First-principles data

| compound | space group | method | result |
|---|---|---|---|
| HfMoN2 | P-6m2 | PET-OMat-S (machine-learned potential) | lowest ω_opt(Γ) (< 0 if imaginary) 122.9 cm^-1 |
| Li2Ag2Cl3Br | R3m | DFT-PBEsol | lowest ω_opt(Γ) (< 0 if imaginary) 35.52 cm^-1 |
| IrCo | C2/m | DFT-PBEsol | lowest ω_opt(Γ) (< 0 if imaginary) 117.8 cm^-1 |
| MgSn5O6 | Pmm2 | MACE-MPA-0+D3(BJ) (machine-learned potential) | lowest ω_opt(Γ) (< 0 if imaginary) 48.61 cm^-1 |
| Ti2CoAl3 | P4mm | MACE-MPA-0 (machine-learned potential) | lowest ω_opt(Γ) (< 0 if imaginary) 124.9 cm^-1 |
| CoNi3B2 | Fmm2 | PET-OMat-S (machine-learned potential) | lowest ω_opt(Γ) (< 0 if imaginary) 131.9 cm^-1 |
| PdNi2 | P-3m1 | EAM (force field) | lowest ω_opt(Γ) (< 0 if imaginary) 83.84 cm^-1 |
| Ni2AlAs | Pmc21 | DFT-PBEsol | lowest ω_opt(Γ) (< 0 if imaginary) 115.2 cm^-1 |
| AgAl5 | C2/m | MACE-MPA-0 (machine-learned potential) | lowest ω_opt(Γ) (< 0 if imaginary) 68.77 cm^-1 |
| WCr2Si6 | C222 | DFT-PBEsol | lowest ω_opt(Γ) (< 0 if imaginary) 172.1 cm^-1 |
| Rh2GeSi | Pmn21 | PET-OMat-S (machine-learned potential) | lowest ω_opt(Γ) (< 0 if imaginary) 109.7 cm^-1 |
| Zn5S4Se | R3m | Stillinger-Weber (force field) | lowest ω_opt(Γ) (< 0 if imaginary) 46.67 cm^-1 |
| Sb6SSe2Te6 | Cm | SevenNet-l3i5+D3(BJ) (machine-learned potential) | lowest ω_opt(Γ) (< 0 if imaginary) 44.83 cm^-1 |
| Ta2NbCN2 | Amm2 | PET-MAD-S 1.6 (machine-learned potential) | lowest ω_opt(Γ) (< 0 if imaginary) 174.2 cm^-1 |
| NaBiSSe | R3m | PET-OMat-S (machine-learned potential) | lowest ω_opt(Γ) (< 0 if imaginary) 75.12 cm^-1 |
| LaSi2NbO8 | I-4m2 | DFT-PBEsol | lowest ω_opt(Γ) (< 0 if imaginary) 82.33 cm^-1; direction-averaged optical dielectric constant 4.614; polarization-averaged long-wavelength refractive index 2.148; birefringence (n_e − n_o) 0.086 |
| Zr4CrN5 | Immm | PET-OMat-S (machine-learned potential) | lowest ω_opt(Γ) (< 0 if imaginary) 115.0 cm^-1 |
| Bi5SbSeTe8 | Cm | MACE-MPA-0+D3(BJ) (machine-learned potential) | lowest ω_opt(Γ) (< 0 if imaginary) 35.92 cm^-1 |
| Li2GaAlO4 | C2/m | MACE-MPA-0 (machine-learned potential) | lowest ω_opt(Γ) (< 0 if imaginary) 219.8 cm^-1 |
| Ga2Al3P4As | Cm | PET-MAD-S 1.6 (machine-learned potential) | lowest ω_opt(Γ) (< 0 if imaginary) 92.38 cm^-1 |
| WMoO4 | Cm | r²SCAN+D3(BJ) | lowest ω_opt(Γ) (< 0 if imaginary) 198.8 cm^-1 |
| PbCdTe2 | R-3m | MACE-MPA-0 (machine-learned potential) | lowest ω_opt(Γ) (< 0 if imaginary) 34.63 cm^-1 |
| Zn5S4Te | I-4m2 | PET-OMat-S (machine-learned potential) | lowest ω_opt(Γ) (< 0 if imaginary) 47.56 cm^-1 |
| MoNi | P4/mmm | SevenNet-l3i5 (machine-learned potential) | lowest ω_opt(Γ) (< 0 if imaginary) 137.5 cm^-1 |